Computed values

diffusion of the pair of substitutional Mo and a vacancy on Ti sites along the (011) twin boundary in C54 TiSi2, with a the shortest axis and c the longest / RPBE (remark: not checked against measurements) / segregation energy of the defect from the TiSi<sub>2</sub> lattice interior (negative = trapped at the boundary): -0.33 eV